Simulation summary

CaPtP (calcium platinum phosphide) (space group I41md, no. 109) by r²SCAN → enthalpy of formation -1.27 eV/atom
K2OsNCl5 (space group Pnma) by r²SCAN → enthalpy of formation -1.24 eV/atom
Zr2Zn2C (zirconium zinc carbide) (space group R-3m, no. 166) by r²SCAN → enthalpy of formation -0.44 eV/atom
U2Cu2As3O (space group P4/nmm, no. 129) by r²SCAN → enthalpy of formation -1.24 eV/atom
Cs2PSe5 (space group P-1, no. 2) by r2SCAN+rVV10 → enthalpy of formation -0.78 eV/atom
intermetallic Ti2TaMn3 (space group P4/mmm, no. 123) by r²SCAN → enthalpy of formation -0.12 eV/atom
intermetallic La5MgCo2 (space group Immm, no. 71) by r²SCAN → enthalpy of formation 0.04 eV/atom
CoSn6Sb (space group C2/m) by r²SCAN → enthalpy of formation 0.13 eV/atom
intermetallic CaAu5Zn2 (space group Immm, no. 71) by r²SCAN → enthalpy of formation -0.35 eV/atom
Fe6CoAl (space group Cmmm) by r²SCAN → enthalpy of formation -0.14 eV/atom
sumanene (C21H12) by r2SCAN+rVV10 → enthalpy of formation 0.09 eV/atom
Zr3CNS (space group P-3m1, no. 164) by r²SCAN → enthalpy of formation -1.60 eV/atom
LiSr2Al(CN2)4 (space group C2/c, no. 15) by r²SCAN → enthalpy of formation -0.81 eV/atom
Ag3Mn4ZrO12 (space group Im-3) by r2SCAN+U → enthalpy of formation -1.63 eV/atom
intermetallic CaAg2Sn (space group Fm-3m, no. 225) by r²SCAN → enthalpy of formation -0.34 eV/atom
intermetallic YTa2Ga4 (space group I4/mmm, no. 139) by r²SCAN → enthalpy of formation -0.47 eV/atom
CaLaY14 (space group Amm2) by r²SCAN → enthalpy of formation 0.05 eV/atom
C9H10Cl2N2 (space group P-1, no. 2) by r2SCAN+rVV10 → enthalpy of formation -0.20 eV/atom
Cs2BaZnF6 (cesium barium zinc fluoride) (space group Fm-3m, no. 225) by r²SCAN → enthalpy of formation -3.20 eV/atom
ordered Cs1.5K0.5HgCl4 (space group P-3m1, no. 164) by r2SCAN+rVV10 → enthalpy of formation -1.68 eV/atom
Nb4GaGe (niobium gallium germanide) (space group P4/mcc, no. 124) by r²SCAN → enthalpy of formation -0.39 eV/atom
intermetallic Ni2RhPt9 (space group P4/mmm, no. 123) by r²SCAN → enthalpy of formation -0.07 eV/atom
Y2MnPt9 (space group P4/mmm) by r²SCAN → enthalpy of formation -0.86 eV/atom
La6Ga2Ge (lanthanum gallium germanide) (space group Immm, no. 71) by r²SCAN → enthalpy of formation -0.50 eV/atom